First-principles data

PET-OMAD-S (machine-learned potential) run on orthorhombic Ba2CaAs2 [Ibam, no. 72] (remark: without LO-TO splitting) finished: maximum zone-center phonon frequency (no LO-TO splitting) = 259 cm⁻¹
DFT (PBEsol) run on tetragonal Au4Ag4Sn [I4/mmm, no. 139] finished: formation energy per atom = -0.07 eV per atom